Calculated properties

rhombohedral Al2CaAs2 (R-3m)
functional: LDA
E_f: -0.71 eV atom⁻¹

orthorhombic NiSbTe (Pmn21)
functional: PBEsol
E_f: -0.25 eV atom⁻¹

orthorhombic LiHSe (lithium hydrogen selenide) (Amm2)
functional: LDA+SOC
remark: doubtful: it includes the strain energy of another functional's geometry
E_f: -0.58 eV atom⁻¹

triclinic HgCd2S2Se (P1)
functional: PET-OMat-S+D3(BJ) (machine-learned potential)
E_f: -0.44 eV atom⁻¹

orthorhombic Zn3CaMgO5 (Imm2)
functional: LDA
E_f: -2.17 eV atom⁻¹

rhombohedral SnAuAs (R3m)
functional: PET-OMat-S (machine-learned potential)
E_f: -0.02 eV atom⁻¹

trigonal Pb5Ge4Si3 (P3m1)
functional: HSE06
remark: doubtful: it includes the strain energy of another functional's geometry
E_f: 0.34 eV atom⁻¹

tetragonal Sn2Ag2Ba (I4/mmm)
functional: HSE06
E_f: -0.42 eV atom⁻¹

monoclinic TaTi2GeSi5 (C2)
functional: PET-MAD-S 1.6 (machine-learned potential)
E_f: -0.46 eV atom⁻¹

rhombohedral VNa3H6 (R-3)
functional: LDA
remark: doubtful: it includes the strain energy of another functional's geometry
E_f: -0.14 eV atom⁻¹

trigonal Hf3S3Se2Te (P3m1)
functional: HSE06
remark: doubtful: it includes the strain energy of another functional's geometry
E_f: -1.53 eV atom⁻¹

monoclinic PtAlLa2Ge2 (Pc)
functional: PBEsol
E_f: -0.89 eV atom⁻¹